DFT results

formula  symmetry  method  result  expt.
Ge2Mo2N5  P63/mmc  r²SCAN  bulk modulus 110 GPa  -
Pd3CuO4  Cmmm  r2SCAN+rVV10  net magnetization 0.00 μ_B/atom  -
Al2O3  Cm  r²SCAN  modulus of rigidity (G) 92 GPa; Young's modulus (Y) 230 GPa  Al2O3 (corundum, R-3c): shear modulus = 162 GPa; Al2O3 (phase not stated): Young's modulus = 386 GPa (ceramic, 99.8% alumina)
HfSc3N4  Cmmm  r2SCAN+rVV10  mean atomic volume 11.3 Å3/atom  -